First-principles data

r²SCAN predicts that a Si dangling bond (backed by two Si and one O) near the interface of SiO2 on Si(001) under 1.5% biaxial tension (in the silicon, 0.8 Å away from interface 2) (remark: one site in one model; one charge is only metastable; the same calculation in HSE06 failed its lab check) has an Et − Ev (0/-1), Si of 1.04 eV.

TASK gives interstitial H near the interfaces of the HfO2/SiO2/Si(110) structure (2.7 Å into the amorphous SiO2 from interface 3, the second interface of SiO2 with HfO2, bonded to 1 O at charge +1, bonded to 2 Hf at charge -1) (remark: one site in one model; its depth differs with its charge; the same calculation in HSE06 missed its lab check) an Et − Ev (+1/-1), Si of 0.62 eV.

r²SCAN gives Si4O5N2/Si(001) interface with a nearby oxygen vacancy (0.6 Å from interface 1 in a-Si4O5N2, coordinated by 2 Si) (remark: one site in one model; one charge is only metastable; the same calculation in HSE06 missed its lab check) an Et − Ev (+2/+1), Si of -0.43 eV, an Et − Ev (+2/0), Si of -0.63 eV, an Et − Ev (+1/0), Si of -0.83 eV, an Et − Ev (0/-1), Si of 1.30 eV and an Et − Ev (-1/-2), Si of 1.60 eV.

HSE predicts that an N DB with two Si back bonds near the Si3N4/(001) Si interface (3.1 Å from interface 1 on the amorphous Si3N4 side) (remark: one site in one model; one charge is only metastable; the glass itself may hold the carrier; this method missed its lab check) has an Et − Ev (0/-1), Si of -0.09 eV.